With G0W0@ωB97X-D3(BJ)//ωB97X-D3(BJ), we obtain for gaseous Sc(NH2)2 (name: diamidoscandium) (remark: not checked against measurements) a BE of occupied level 7 (levels counted from the highest, degeneracies grouped) of 37.9 eV and a BE of occupied level 8 (levels counted from the highest, degeneracies grouped) of 38.6 eV.
With HSE06 ΔSCF on r2SCAN geometries, we obtain for a pair made of gallium-site zinc and phosphorus-site tellurium in cubic gallium(III) phosphide (charge 0, atom: Te with 3 Ga at 2.61 Å and 1 Zn at 2.65 Å, part of the defect) (remark: such values missed their lab check, which had only other elements; one k-point can split like atoms by about 0.3 eV) a Te 3d core-level binding energy shift relative to substitutional Te on the P site in charge state +1 of -0.53 eV.
With rev-vdW-DF2, we obtain for WCl6* + Si* → WCl5* + SiCl* at the Si-terminated (112) facet of tetragonal WSi2 with 14.5 Si per nm² already preadsorbed (periodic surface cell of 1.24 square nanometres) (remark: this method missed its lab check on clean surfaces' barriers; the layer rearranges into a lower form than its reference; an adsorbed state may be short-lived; the surface itself rearranges; the search may have missed a lower arrangement of the layer) an E_a relative to separately adsorbed reactants of 1.02 eV.
With HISS, we obtain for H_i defect in amorphous Sn-Zn oxide, cation ratio Sn:Zn = 1:1 (E_F − E_CBM = 0, Δμ = 0 with respect to ½H2) (remark: a learned potential made the glass; not checked against measurements; some of its traps are shallow in r2SCAN, and may ionise in a larger cell) a std. dev. of formation energy over sites, q = -1 of 0.55 eV.
Calculations on the aqueous [TeO(C6H5O7)(OH)3]²⁻ ion (octahedral, singlet, ligand bound by 1 alcohol O and 1 carboxyl O, protonated at carboxyl O; ligand, in any protonation state: citrate) with B3LYP-D4/C-PCM with no outer waters yield a r(O–H) for the most positive H of 0.975 Å, a zero-point energy (ZPE) of 423.9 kJ mol⁻¹ and a number of atoms directly bonded to the tellurium atom of 6.
With r2SCAN+rVV10, we obtain for the reaction O-H* + (O)2Zr(C5H5)(NMe2)* → (O)3Zr(C5H5)* + HNMe2 (later ligand exchange; following O-H* + ZrCp(NMe2)3 → O-Zr(C5H5)(NMe2)2* + HNMe2 and then O-H* + O-Zr(C5H5)(NMe2)2* → (O)2Zr(C5H5)(NMe2)* + HNMe2; the grafted Zr is bonded to three O of the surface) on hydroxylated α-Al2O3(0001), with 15.3 bridging OH per nm² (computational cell spanning 1.37 nm^2) (remark: the proton has already passed before the step; the saddle may be that of another motion; the starting fragment isn't quite the equation's) a TS bond length of the scissile Zr-N bond of 3.73 Å.
Calculations on H3PO4 attack on cluster-modeled low-k organosilicate (Si(CH3)(OH)2-OSiH3) in water with Si-O bond rupture (4 additional explicit water molecules, 1 M etchant, associative mechanism) with PBE0-D3(BJ)/SMD//B3LYP-D4 (remark: this method missed its lab check; the change with temperature is unreliable) yield a lg(k/s⁻¹) per bond from Eyring theory at 80 °C and c(etchant) = 1 mol/L of 0.4 and a lg(k/s⁻¹) per bond from Eyring theory at 160 °C and c(etchant) = 1 mol/L of 0.7.
With rev-vdW-DF2, we obtain for an ordered monolayer of the sulfonic acid C18H38O3S (R-SO3H → RSO3* + ½ H2, R = octadecyl) on Au(111) (clean surface) (3.92 molecules/nm², 2 per cell) (remark: this kind of calculation missed its lab check; such changes were mostly too negative; without the herringbone reconstruction) a work function change upon coating of -0.12 eV.
Calculations on a pair made of hafnium-site scandium and oxygen-site nitrogen in ordered Hf0.5Zr0.5O2 in Pc, No. 7 (polar orthorhombic phase, Hf and Zr in alternate (001) planes, charge +1, spin 1/2, on the O site with 2 Hf and 1 Zr at a mean 2.11 Å, about C1 symmetry, nucleus: Zr with 7 O at 2.04 to 2.44 Å, 3.25 Å from the atom with the most spin) with HSE06 yield a C_Q(⁹¹Zr) of -58.2 MHz, a quadrupole asymmetry parameter of 0.19, a Voronoi spin population of the atom of 0.008 electrons, a spin-up minus spin-down s occupation in the atom's PAW sphere of 0.002 electrons, an atomic p spin population ρ_p (PAW sphere) of 0.001 electrons and a d-projected spin magnetization within the atom's PAW sphere of 0.004 electrons.
With HSE06, we obtain for a pair made of interstitial hydrogen and aluminum-site hafnium in rhombohedral LAO (ground-state structure at each charge state q) (remark: rough, as the host's stress is far from linear; the supercell may bias an open shell's anisotropy; not checked against measurements) an algebraically smallest eigenvalue of P_ij, the elastic dipole tensor, in the +1 charge state with E_F at the valence-band edge (positive if the crystal expands) of 17.7 eV, a P_2 (principal elastic dipole components ordered P_1 ≤ P_2 ≤ P_3, positive = expansive), q = +1, E_F = E_VBM of 24.2 eV and a most positive principal value of the elastic dipole tensor for charge state +1, Fermi level pinned at the VBM (positive for an expansive defect) of 32.4 eV.
With DD-r2SCAN, we obtain for F on O's site next to Zr on Si's site in α-quartz SiO2 in P3221 (in its lowest form at each charge) (remark: not checked against measurements) an Ω_rel for q = +1 with E_F at the valence-band maximum of 9.0 Å3, a ΔV_rel (q = +1, E_F = E_C) of 29.7 Å3, a linear strain dependence of the formation energy under in-plane biaxial tension on (001), defect charge +1, Fermi level pinned at the valence band edge of -44 meV/%, a strain sensitivity of the defect formation energy under [100] uniaxial tensile stress, signed minimum over orientations (q = +1, Fermi level at VBM) of -65 meV/% and a formation energy change per unit tensile strain under [100] uniaxial stress, highest value over orientations, q = +1, E_F at the valence band maximum of 30 meV/%.
With LAK on r2SCAN geometries, we obtain for a Ga atom (bonded to 4 O; 3.74 Å from the defect) at an O vacancy with one H 2.3 Å away (charge -1; as H on metal; the missing O was bonded to 2 Ga and 1 Zn; the metals nearest to the vacant site are Zn at 1.2 Å, Ga at 1.7 Å, Ga at 2.5 Å, Ga at 3.0 Å and Ga at 3.1 Å) in amorphous Ga-Zn-O with Ga:Zn = 2:1 (remark: such values missed their lab check; a learned potential made the glass; metals trap two of the electrons) a NQCC C_Q for Ga-71 of -6.7 MHz.
With r2SCAN+rVV10, we obtain for β-Si3N4(10-10) carrying NH2 at 4.5 per nm² and NH at 4.5 per nm², with 4.5 NH2 per nm² converted to F (in-plane supercell area: 1.32 nm2) a vacuum level offset between the modified and unmodified surfaces (modified minus unmodified), referenced to the bulk-like region of the slab of 1.79 eV.
Calculations on the recoil ejection of W from the surface of clean W(110) surface after addition of 1.2 O/nm² (kick along the outward normal to W, 10 W-W and 1 W-O bonds to the surface, 1.16 Å below the highest atom, 0.85 nm² cell at 0 K, one trajectory at 11.45 eV recoil) with r2SCAN molecular dynamics yield an increase in potential energy at t = 15.86 fs of 1.26 eV, an increase in potential energy at t = 33.25 fs of 2.95 eV, an increase in potential energy at t = 51.25 fs of 4.53 eV, an increase in potential energy at t = 69.25 fs of 5.76 eV, an increase in potential energy at t = 93.25 fs of 7.40 eV and an increase in potential energy at t = 120.25 fs of 8.85 eV.
Calculations on the gas-phase ligand exchange Ga(C2H5)2(CH3) + Al(CH3)3 → Ga(C2H5)(CH3)2 + Al(C2H5)(CH3)2 with r2SCAN-D4//ωB97X-D3(BJ) (remark: not checked against measurements) yield an enthalpy of reaction at 298 K of 3.4 kJ mol⁻¹.
With HSE06 on r2SCAN geometries, we obtain for a Ga atom (bonded to 4 O at 1.82 to 1.88 Å) (the 2nd highest in coupling of 3 such) in amorphous Ga-Zn oxide (Ga:Zn = 1:1) (defect-free, quenched sample 5) (remark: such values missed their lab check; a learned potential made the glass) a NQCC C_Q for Ga-71 of 8.6 MHz.
Calculations on gaseous WOCl4(py) (name: tetrachlorooxo(pyridine)tungsten) with ωB97M-V//ωB97X-D3(BJ) yield a C 2p character of the vertically ionized orbital of 91 %, a Cl 3p character of the vertically ionized orbital of 6 % and a root-mean-square (RMS) radius of the orbital from which the electron is removed in vertical ionization of 2.0 Å.
Calculations on a pair made of oxygen-site nitrogen and zirconium-site calcium in baddeleyite (zirconium dioxide) (charge +2, spin 1/2, on the O site with 3 Zr at a mean 2.09 Å, about C1 symmetry, nucleus: Zr with 7 O at 2.04 to 2.32 Å, 3.12 Å from the atom with the most spin) with DD-PBE0 on HSE06 geometries yield a C_Q(⁹¹Zr) of -37.3 MHz and a Voronoi spin population of the atom of 0.010 electrons.
With detailed balance with unit sticking on RPBE//rev-vdW-DF2, we obtain for O2 on η2-CuAl(001) with mixed Al/Cu termination (cell axes ordered b < c < a) (remark: the same calculation in rev-vdW-DF2 missed its lab check on binding energies; some starts fell apart, so it may be short-lived) a base-10 logarithm of the desorption rate constant in s⁻¹ at 200 °C of -13.1, a base-10 logarithm of the desorption rate constant in s⁻¹ at 300 °C of -8.0 and a base-10 logarithm of the desorption rate constant in s⁻¹ at 400 °C of -4.5.
Calculations on AlN in P63mc (wurtzite structure, in compression along [2-1-10], other stresses relaxed) with RPBE (remark: past the first instability in r2SCAN) yield a compressive true stress σ_true at 14% compressive strain of 64.8 GPa.
With r2SCAN+rVV10, we obtain for a C atom (bonded to 3 H and Al) of intact adsorbed AlMeCl2 on surface-hydroxylated m-HfO2(-111) (2.3 OH_t and 2.3 OH_br per nm²) (adsorbed at a surface density of 0.76 × 10¹⁴ per cm²) (remark: a bond of the surface opens) a minimum C–H bond length of 1.09 Å, a distance from C to its farthest bonded H neighbor of 1.10 Å, a bonded C–Al distance of 1.96 Å and a vertical position with respect to the top non-H surface atom prior to adsorption of 2.7 Å.
Calculations on the reaction Ge-Se + NH3 → Ge-NH2 + H-Se of one molecule with one Ge-Se bond in amorphous-phase GeSe (single typical site: bond length 2.4 Å, Ge under attack with 4 Se neighbors, departing Se with 2 Ge neighbors and a bond angle of 98°) with transition-state theory on r2SCAN+rVV10 (remark: not checked against measurements; a learned potential made the glass; other bonds change too; a higher saddle may lie on the way; no tunnelling or back reaction) yield a base-10 logarithm of the per-bond reaction rate in s⁻¹ under equilibrium with the gas phase (p = 1 bar, T = 400 °C) of -6.6 and a base-10 logarithm of the per-bond reaction rate in s⁻¹ under equilibrium with the gas phase (p = 1 bar, T = 900 °C) of -1.3.
Calculations on the reaction Co(acac)3* → Co(acac)2* + acac* on Co/Si-terminated CoSi(100) precovered with 2.6 CH3 per nm² (1.56 nm² cell, acac: acetylacetonate) with optB88-vdW//rev-vdW-DF2 (remark: the same calculation in rev-vdW-DF2 missed its lab check on clean surfaces' barriers; the surface itself rearranges; DFT didn't follow the whole path; an earlier saddle may be higher) yield an E_TS − E_IS, with the adsorbed reactant as initial state of 1.16 eV.
With r2SCAN, we obtain for interstitial H near the interface of Si2N2O on Si(001) (0.8 Å into the amorphous Si2N2O from interface 1, bonded to 1 Si at charge +1, bonded to 1 Si at charge -1) (remark: one site in one model; includes a wider rearrangement of the stack; the same calculation in HSE06 missed its lab check) a spacing of the (q/q−1) and (q+1/q) charge transition levels, U_eff = ε(q/q−1) − ε(q+1/q), at q = 0 of 0.26 eV.
With r2SCAN+rVV10, we obtain for the reaction Hf-O + NH3 → Hf-NH2 + H-O of one molecule with one Hf-O bond in amorphous La2Hf2O7 (at one 2.03 Å bond picked for a low transition state, with the attacked Hf bonded to 6 O, and the leaving O to 1 Hf and 3 La at angles of 87°, 95° and 96° to the bond, at the transition state) (remark: a learned potential made the glass; other bonds change too; the attacked bond doesn't fully break; a higher saddle may lie on the way) an imaginary frequency (rest of the glass fixed) of 253 cm-1, a d(Hf–O) between the attacked and leaving atoms of 2.28 Å, a distance between the attacked Hf and the N of the molecule of 2.72 Å, a N(molecule)–H(transferred) distance of 1.38 Å and an internuclear distance r from the migrating H to the leaving-group O of 1.09 Å.
With rev-vdW-DF2, we obtain for the band of the antisymmetric C-H stretch of CH3 bonded to C (12 modes per cell) at the reacting site after the step Si-H* + Mo(NtBu)2(NMe2)2 → Si-Mo(NtBu)2(NMe2)* + HNMe2 on Si(100)-(2×1):H with one H bonded to each Si of every dimer (slab model with a cell area of 1.2 nm²) (remark: the product may have lower forms) a mean length of the bonds involved in the stretch of 1.101 Å.
With r2SCAN+rVV10, we obtain for the reaction SiH2Cl2(g) + NH2* → NH(SiH2Cl)* + HCl(g) (exchange with a surface group; the molecule's Si atom gives one of its own H atoms to the leaving group, and takes the surface's) at a surface Ga atom on GaN(0001) with H background coverage around the reaction site (θ_H = 0.75 ML, neighbouring Ga site occupied by H, cell area 1.05 nm²) (remark: other bonds change too; the saddle covers only a later part of the step; the surface rearranged as it relaxed) a Bader atomic charge Q(N) of the reacting atom in the transition-state structure of -1.69 e, a Bader atomic charge Q(Si) of the reacting atom in the transition-state structure of 2.96 e and a Bader atomic charge Q(Cl) of the reacting atom in the transition-state structure of -0.63 e.
With ωB97X-D3(BJ), we obtain for the gas-phase pre-insertion complex of YCl3 and SiF2 leading to Y(SiClF2)Cl2 (multiplicity: singlet) a S − ΣS(free reactants) at 298 K, 1 bar of -151.8 J/(mol K), a d(Y–F) of the additional bond between the reactants of 2.22 Å, an Y-F Mayer bond order (extra bond between the reactants) of 0.34 and a net charge of the first reactant fragment from Hirshfeld population analysis of 0.02 e.
Calculations on substitutional P_Si at the coincidence-site interface of C54-structure TiSi2(001) with WC-structured TaN(0001) terminated by Ta (interfacial area of 1.38 nm² per solute, 7:19 surface-cell matching, rotated 4.2°, strains of -1.2% and -1.8% applied to TaN, a the shortest and c the longest lattice axis) with PBEsol (remark: the same calculation in r2SCAN missed its lab check; an idealized interface, with no sites tried inside the TaN; the conductor would break within itself first) yield a Rice-Wang change in cleavage work per impurity atom (negative when embrittling), impurity left on the TiSi2 side of the cleaved interface of 0.51 eV.
With LC-ωPBE-D3(BJ)/SMD//B3LYP-D4 with no outer waters, we obtain for the aqueous conversion of [Mn(C6H5O7)(H2O)3] (octahedral, quintet, ligand bound by 1 alcohol O and 2 carboxyl O, protonated at carboxyl O) to [Mn(C6H5O7)(H2O)2] (square pyramidal, quintet, ligand bound by 1 alcohol O and 2 carboxyl O, protonated at carboxyl O) (balanced by liquid water; ligand, in any protonation state: citrate) (remark: not checked against measurements) a standard Gibbs energy difference (products − reactants) at 25 °C of 12.6 kJ mol⁻¹.
With PBEsol, we obtain for atomic H_ads on the (111) face of Rh (rhodium metal) in Fm-3m, No. 225 (stepped (332) surface (no reconstruction), 12.3 Å wide terraces, B step, close-packed with a triangular microfacet, step-adsorbed H in an fcc hollow, linear density one H per 8.0 Å along the step, 1 step-foot Rh + 2 terrace Rh neighbours) a Δz above the unrelaxed step-edge atoms of -1.19 Å, a lateral distance from the unrelaxed step edge (positive towards the lower terrace) of 2.37 Å and a closest H-Rh contact of 1.83 Å.
With optB88-vdW on rev-vdW-DF2 geometries, we obtain for an ordered monolayer of the phosphonic acid C12H27O3P (R-PO(OH)2 → RPO3* + H2, R = dodecyl) on Ni(111) (clean surface) (3.21 molecules/nm², 1 per cell) (remark: not checked against measurements; noisy by about 0.05 eV) a substrate workfunction (WF) before SAM deposition of 5.38 eV.